{"formula": "amorphous In-Ga oxide (In:Ga = 1:2)", "case": "O atom (neighbours Ga at 1.82 Å (which has 4 O), In at 2.21 Å (7 O), In at 2.22 Å (5 O); 2.97 Å from the defect) at an O vacancy (charge 0; the missing O was bonded to 1 In and 2 Ga; nearest metals In at 1.7 Å, Ga at 1.8 Å, Ga at 2.8 Å, Ga at 3.1 Å and In at 3.3 Å)", "xc": "HSE06 on r²SCAN geometries", "remark": "such values missed their lab check; a learned potential made the glass; includes a lasting rearrangement of the glass", "quadrupole coupling C_Q of ¹⁷O [MHz]": 2.87, "field-gradient asymmetry η": 0.42}